First-principles data

ordered InSb0.75P0.25 in P-43m, no. 215, -0.75% uniaxial strain along [110] | DFT (LDA) (remark: without LO-TO splitting) | top zone-centre optical mode 284 cm^-1
In2Ga3Sb5 in I-4m2, +0.8% biaxial strain in the (001) plane | DFT-PBEsol (remark: doubtful) | total energy per atom referenced to zero strain 0.579 meV per atom